Computed values

DFT-r2SCAN gives CaZrPt<sub>2</sub>Ga<sub>2</sub> (space group No. 164) an avg. Bader charge (Ca) of 1.44 e, an avg. Bader charge (Zr) of 1.76 e, an avg. Bader charge (Pt) of -1.67 e and an avg. Bader charge (Ga) of 0.07 e.
DFT-r2SCAN predicts that CuPuZrS<sub>4</sub> (space group No. 74) has an avg. Bader charge (Cu) of 0.63 e, an avg. Bader charge (Pu) of 1.80 e, an avg. Bader charge (Zr) of 2.13 e and an avg. Bader charge (S) of -1.14 e.